DFT results

[RPBE on rescaled r2SCAN geometries] TaN (space group P-6m2), P trapped at a vacancy of Ta, P next to 2 N (remark: not checked against measurements; the small cell strains the interstitial, raising its energy): binding energy of interstitial phosphorus to the vacancy excluding ZPE (positive for attraction) = 5.02 eV, zero-point-corrected vacancy binding energy E_bind of interstitial P (ZPE from r2SCAN, positive when binding is favorable) = 5.06 eV